Computed values

Fe3Ni7 [C2/m], +1.5% biaxial strain in the (001) plane / PBEsol+DMFT / maximum PM-phase persistent d-shell moment: 2.575 μ_B / max. d-shell μ_inst: 2.780 μ_B